First-principles data

We ran r2SCAN meta-GGA on Fe2Co5Si in Pbam and found that its plasma energy is 4.44 eV, its Fermi velocity v_F (rms) is 3.99 ×10⁵ m/s, its figure of merit ρ_0λ is 12.9 ×10⁻¹⁶ Ω m², its minimum unscreened plasma frequency is 4.08 eV, its largest intraband plasma frequency is 4.78 eV and its ρλ along the most favorable axis is 11.2 ×10⁻¹⁶ Ω m². When PdPt3Ag2 in P-3m1 is calculated with r2SCAN meta-GGA, the plasma energy is 6.37 eV, the Fermi velocity v_F (rms) is 6.27 ×10⁵ m/s, the figure of merit ρ_0λ is 8.46 ×10⁻¹⁶ Ω m², the minimum unscreened plasma frequency is 3.69 eV, the largest intraband plasma frequency is 7.35 eV and the ρλ along the most favorable axis is 6.37 ×10⁻¹⁶ Ω m². When LuCoGe2 in Cmcm is calculated with r2SCAN meta-GGA, the plasma energy is 4.80 eV, the Fermi velocity v_F (rms) is 6.10 ×10⁵ m/s, the figure of merit ρ_0λ is 13.4 ×10⁻¹⁶ Ω m², the minimum unscreened plasma frequency is 2.68 eV, the largest intraband plasma frequency is 5.97 eV and the ρλ along the most favorable axis is 8.95 ×10⁻¹⁶ Ω m². We ran r2SCAN meta-GGA on RbAu2In2 in C2/m and found that its plasma energy is 4.52 eV, its Fermi velocity v_F (rms) is 8.13 ×10⁵ m/s, its figure of merit ρ_0λ is 21.0 ×10⁻¹⁶ Ω m², its minimum unscreened plasma frequency is 3.71 eV, its largest intraband plasma frequency is 4.91 eV and its ρλ along the most favorable axis is 18.3 ×10⁻¹⁶ Ω m². We ran r2SCAN meta-GGA on Ir2MoIn in P4/mmm and found that its plasma energy is 6.28 eV, its Fermi velocity v_F (rms) is 7.12 ×10⁵ m/s, its figure of merit ρ_0λ is 9.19 ×10⁻¹⁶ Ω m², its minimum unscreened plasma frequency is 6.25 eV, its largest intraband plasma frequency is 6.29 eV and its ρλ along the most favorable axis is 8.95 ×10⁻¹⁶ Ω m². We ran r2SCAN meta-GGA on EuMgCdTl in F-43m and found that its plasma energy is 4.44 eV, its Fermi velocity v_F (rms) is 7.32 ×10⁵ m/s and its figure of merit ρ_0λ is 18.5 ×10⁻¹⁶ Ω m². We ran r2SCAN meta-GGA on TiCrRh6 in P4/mmm and found that its plasma energy is 4.53 eV, its Fermi velocity v_F (rms) is 3.61 ×10⁵ m/s, its figure of merit ρ_0λ is 9.71 ×10⁻¹⁶ Ω m², its minimum unscreened plasma frequency is 3.97 eV, its largest intraband plasma frequency is 4.79 eV and its ρλ along the most favorable axis is 8.93 ×10⁻¹⁶ Ω m². We ran r2SCAN meta-GGA on ScNb2B4 in Immm and found that its plasma energy is 4.53 eV, its Fermi velocity v_F (rms) is 6.13 ×10⁵ m/s, its figure of merit ρ_0λ is 15.2 ×10⁻¹⁶ Ω m², its minimum unscreened plasma frequency is 3.30 eV, its largest intraband plasma frequency is 6.17 eV and its ρλ along the most favorable axis is 8.30 ×10⁻¹⁶ Ω m². We ran r2SCAN meta-GGA on Zr3NiPt2Ga2Al in Amm2 and found that its plasma energy is 3.18 eV, its Fermi velocity v_F (rms) is 5.46 ×10⁵ m/s, its figure of merit ρ_0λ is 27.1 ×10⁻¹⁶ Ω m², its minimum unscreened plasma frequency is 0.80 eV, its largest intraband plasma frequency is 5.37 eV and its ρλ along the most favorable axis is 9.53 ×10⁻¹⁶ Ω m². We ran r2SCAN meta-GGA on Mg2RuSn in P63/mmc and found that its plasma energy is 4.54 eV, its Fermi velocity v_F (rms) is 5.21 ×10⁵ m/s, its figure of merit ρ_0λ is 13.3 ×10⁻¹⁶ Ω m², its minimum unscreened plasma frequency is 3.44 eV, its largest intraband plasma frequency is 5.00 eV and its ρλ along the most favorable axis is 12.2 ×10⁻¹⁶ Ω m². We ran r2SCAN meta-GGA on YFe4P2 in P42/mnm and found that its plasma energy is 2.62 eV, its Fermi velocity v_F (rms) is 2.64 ×10⁵ m/s, its figure of merit ρ_0λ is 22.4 ×10⁻¹⁶ Ω m², its minimum unscreened plasma frequency is 2.15 eV, its largest intraband plasma frequency is 3.37 eV and its ρλ along the most favorable axis is 15.9 ×10⁻¹⁶ Ω m². We ran r2SCAN meta-GGA on CaRhIn4 in Cmcm and found that its plasma energy is 4.65 eV, its Fermi velocity v_F (rms) is 6.81 ×10⁵ m/s, its figure of merit ρ_0λ is 16.3 ×10⁻¹⁶ Ω m², its minimum unscreened plasma frequency is 4.01 eV, its largest intraband plasma frequency is 5.65 eV and its ρλ along the most favorable axis is 11.1 ×10⁻¹⁶ Ω m². We ran r2SCAN meta-GGA on LiGdCu2P2 in P-3m1 and found that its plasma energy is 1.75 eV, its Fermi velocity v_F (rms) is 6.08 ×10⁵ m/s, its figure of merit ρ_0λ is 105 ×10⁻¹⁶ Ω m², its minimum unscreened plasma frequency is 1.66 eV, its largest intraband plasma frequency is 1.91 eV and its ρλ along the most favorable axis is 92.1 ×10⁻¹⁶ Ω m². When Mn2NbSe6 in C2/m is calculated with r2SCAN+rVV10, the plasma energy is 1.85 eV, the Fermi velocity v_F (rms) is 2.94 ×10⁵ m/s, the figure of merit ρ_0λ is 48.0 ×10⁻¹⁶ Ω m², the minimum unscreened plasma frequency is 1.04 eV, the largest intraband plasma frequency is 2.76 eV and the ρλ along the most favorable axis is 24.9 ×10⁻¹⁶ Ω m². We ran r2SCAN+rVV10 on RhTi2Se6 in C2/m and found that its plasma energy is 2.19 eV, its Fermi velocity v_F (rms) is 4.07 ×10⁵ m/s, its figure of merit ρ_0λ is 47.4 ×10⁻¹⁶ Ω m², its minimum unscreened plasma frequency is 0.60 eV, its largest intraband plasma frequency is 3.60 eV and its ρλ along the most favorable axis is 18.7 ×10⁻¹⁶ Ω m². We ran r2SCAN meta-GGA on La3Ni2Au4 in C2/m and found that its plasma energy is 3.69 eV, its Fermi velocity v_F (rms) is 4.08 ×10⁵ m/s, its figure of merit ρ_0λ is 15.9 ×10⁻¹⁶ Ω m², its minimum unscreened plasma frequency is 3.41 eV, its largest intraband plasma frequency is 4.01 eV and its ρλ along the most favorable axis is 13.8 ×10⁻¹⁶ Ω m². We ran r2SCAN meta-GGA on YFe4Ge2 in P42/mnm and found that its plasma energy is 3.41 eV, its Fermi velocity v_F (rms) is 3.66 ×10⁵ m/s, its figure of merit ρ_0λ is 18.3 ×10⁻¹⁶ Ω m², its minimum unscreened plasma frequency is 3.11 eV, its largest intraband plasma frequency is 3.94 eV and its ρλ along the most favorable axis is 15.0 ×10⁻¹⁶ Ω m². We ran r2SCAN meta-GGA on Zr3Fe7B2 in R-3m and found that its plasma energy is 1.70 eV, its Fermi velocity v_F (rms) is 1.37 ×10⁵ m/s, its figure of merit ρ_0λ is 25.9 ×10⁻¹⁶ Ω m², its minimum unscreened plasma frequency is 1.58 eV, its largest intraband plasma frequency is 1.75 eV and its ρλ along the most favorable axis is 24.6 ×10⁻¹⁶ Ω m². When ZrVB4 in P6/mmm is calculated with r2SCAN meta-GGA, the plasma energy is 5.85 eV, the Fermi velocity v_F (rms) is 6.25 ×10⁵ m/s, the figure of merit ρ_0λ is 9.19 ×10⁻¹⁶ Ω m², the minimum unscreened plasma frequency is 5.01 eV, the largest intraband plasma frequency is 6.22 eV and the ρλ along the most favorable axis is 8.23 ×10⁻¹⁶ Ω m². We ran r2SCAN meta-GGA on Y2Ru3Ir in P63/mmc and found that its plasma energy is 3.88 eV, its Fermi velocity v_F (rms) is 3.68 ×10⁵ m/s, its figure of merit ρ_0λ is 13.0 ×10⁻¹⁶ Ω m², its minimum unscreened plasma frequency is 3.52 eV, its largest intraband plasma frequency is 4.52 eV and its ρλ along the most favorable axis is 8.79 ×10⁻¹⁶ Ω m². We ran r2SCAN+rVV10 on Nd3Bi7 in Immm and found that its plasma energy is 2.95 eV, its Fermi velocity v_F (rms) is 4.52 ×10⁵ m/s, its figure of merit ρ_0λ is 29.7 ×10⁻¹⁶ Ω m², its minimum unscreened plasma frequency is 2.24 eV, its largest intraband plasma frequency is 3.48 eV and its ρλ along the most favorable axis is 22.3 ×10⁻¹⁶ Ω m². We ran r2SCAN meta-GGA on LaSc2Au3 in P4/mmm and found that its plasma energy is 4.79 eV, its Fermi velocity v_F (rms) is 5.37 ×10⁵ m/s, its figure of merit ρ_0λ is 12.1 ×10⁻¹⁶ Ω m², its minimum unscreened plasma frequency is 2.78 eV, its largest intraband plasma frequency is 5.53 eV and its ρλ along the most favorable axis is 9.31 ×10⁻¹⁶ Ω m². When Y2AgAl in P4/mmm is calculated with r2SCAN meta-GGA, the plasma energy is 3.72 eV, the Fermi velocity v_F (rms) is 4.84 ×10⁵ m/s, the figure of merit ρ_0λ is 18.3 ×10⁻¹⁶ Ω m², the minimum unscreened plasma frequency is 3.60 eV, the largest intraband plasma frequency is 3.96 eV and the ρλ along the most favorable axis is 15.2 ×10⁻¹⁶ Ω m². When GaTi4Se8 in R-3m is calculated with r2SCAN meta-GGA, the plasma energy is 1.84 eV, the Fermi velocity v_F (rms) is 2.82 ×10⁵ m/s, the figure of merit ρ_0λ is 42.6 ×10⁻¹⁶ Ω m², the minimum unscreened plasma frequency is 0.74 eV, the largest intraband plasma frequency is 2.19 eV and the ρλ along the most favorable axis is 30.4 ×10⁻¹⁶ Ω m².